Q: What does r²SCAN give for the (201) surface of MoCr3 in Cmcm?
A: The E_surf is 2.93 J/m2.

Q: What does r²SCAN give for a (110) slab of Ag3Au5 in No. 65?
A: The E_surf is 1.05 J/m2.

Task: estimate the r²SCAN result for the (101) surface of α-Na2PtO3 in C2/c.
Answer: E_surf 1.15 J/m2

Task: estimate the r2SCAN+rVV10 result for a (11-1) slab of AgGaSeS in No. 9.
Answer: E_surf 0.54 J/m2

Task: estimate the r²SCAN result for a (100) slab of SrAuGa in No. 198.
Answer: E_surf 0.83 J/m2

Q: What does r²SCAN give for the (201) surface of Sc2Ni2Zn in P4/mbm (no spin)?
A: The E_surf is 1.37 J/m2.

Q: What does r2SCAN+U give for a (01-12) slab of FeIn(BO3)2 in No. 148?
A: The E_surf is 1.06 J/m2.

Q: What does r2SCAN+U give for a (201) slab of Li3CuO3 in No. 136?
A: The E_surf is 0.92 J/m2.

Q: What does r²SCAN give for the (103) surface of SmNi2Ge2 in I4/mmm (no spin)?
A: The E_surf is 1.21 J/m2.

Q: What does r²SCAN give for a (001) slab of Cu2HgSiTe3Se in No. 8?
A: The E_surf is 0.30 J/m2.

Q: What does r²SCAN give for a (121) slab of orthorhombic perovskite CaMnO3?
A: The E_surf is 1.33 J/m2.

Q: What does r²SCAN give for a (112) slab of Ni8Ir3 in No. 12?
A: The E_surf is 2.29 J/m2.

Q: What does r²SCAN give for the (010) surface of HfVMo in Imma?
A: The E_surf is 2.69 J/m2.

Q: What does r²SCAN give for the (100) surface of TiGe2O6 in C2/c?
A: The E_surf is 0.66 J/m2.

Task: estimate the r2SCAN+rVV10 result for a (100) slab of ullmannite-type PdSbS.
Answer: E_surf 0.70 J/m2

Task: estimate the r2SCAN+rVV10 result for a (103) slab of CsZn4P3 in No. 123.
Answer: E_surf 0.53 J/m2

Task: estimate the r²SCAN result for a (301) slab of perovskite GdCrO3 (remark: may be polar).
Answer: E_surf 1.80 J/m2

Q: What does r²SCAN give for the (110) surface of FeCo3Al2 in P4/mmm?
A: The E_surf is 2.36 J/m2.

Task: estimate the r²SCAN result for a (111) slab of Li2Sm2Si3 in No. 63.
Answer: E_surf 1.16 J/m2

Task: estimate the PBEsol result for a (101) slab of Tm2CoIn8 in No. 123 (NM calculation).
Answer: E_surf 1.03 J/m2

Task: estimate the r²SCAN result for a (021) slab of YScSe3 in No. 63.
Answer: E_surf 0.53 J/m2

Task: estimate the r2SCAN+rVV10 result for a (13-3) slab of Mg2CdTe3 in No. 9.
Answer: E_surf 0.44 J/m2

Task: estimate the r²SCAN result for a (010) slab of ZnAlPS in No. 31.
Answer: E_surf 0.47 J/m2

Q: What does r²SCAN give for a (001) slab of K2NiF4-type Sr2RuO4?
A: The E_surf is 0.79 J/m2.

Q: What does r²SCAN give for a (010) slab of Pd2Te in No. 62?
A: The E_surf is 0.34 J/m2.

Task: estimate the r²SCAN result for a (130) slab of AgSn4 in No. 68.
Answer: E_surf 0.44 J/m2

Q: What does r²SCAN give for a (100) slab of TiVW2 in No. 71?
A: The E_surf is 3.04 J/m2.

Task: estimate the r²SCAN result for a (102) slab of chalcopyrite BeGeAs2.
Answer: E_surf 0.97 J/m2

Q: What does r²SCAN give for the (110) surface of ZnO in F-43m?
A: The E_surf is 1.15 J/m2.

Q: What does r²SCAN give for a (11-2) slab of Cu2CdGeSeS3 in No. 8?
A: The E_surf is 0.51 J/m2.

Q: What does r²SCAN give for a (331) slab of Cd2Sb2O7 in No. 227 (remark: may be polar)?
A: The E_surf is 1.66 J/m2.

Task: estimate the r2SCAN+rVV10 result for a (100) slab of half-Heusler TiNiSb.
Answer: E_surf 1.61 J/m2